DFT results

rev-vdW-DF2 run on SiBr2CH3 on Si-terminated tetragonal WSi2(112) (remark: some starts fell apart, so it may be short-lived) finished: shortest bond from adsorbate Si to surface Si = 2.34 Å, C–H bond length in the adsorbate = 1.10 Å, C–Si bond length in the adsorbate = 1.87 Å, Si–Br bond length in the adsorbate = 2.26 Å
hybrid DFT (HSE06) run on alpha-quartz silicon(IV) oxide (P3_221), point defect Zn_{Si}, M_tot = 1 μ_B at q = +1, M_tot = 0 μ_B at q = 0, metastable state at q = +1 (remark: it has rearranged away from the named sites; the same atoms are lower as another defect) finished: charge-state transition level (+/0) referenced to the VBM = 0.80 eV, charge-state transition level (+/0) under the CBM = 7.02 eV
optB88-vdW//rev-vdW-DF2 run on the reaction CH3OH* → CH3O* + H* on Ni/Si-terminated NiSi(111) (remark: not checked against measurements) finished: ΔE of reaction with adsorbates at infinite separation = -1.41 eV
PBE0-D3(BJ)//ωB97X-D3(BJ) run on gaseous Ta(OMe)3, name: trimethoxotantalum (remark: not checked against measurements) finished: IP_vert = 5.70 eV, adiabatic ionization energy (AIE) = 5.62 eV